First-principles data

compound & symmetry & theory & E$_{CBM}$ − E$_{pin}$ for n-type doping [eV] & p-type doping limit above the VBM [eV] \\
\hline
potassium tetratitanate (K$_{2}$Ti$_{4}$O$_{9}$) & C2/m & the study of doping limits (r²SCAN, against HSE06's band edges) & 0.03 & 2.11 \\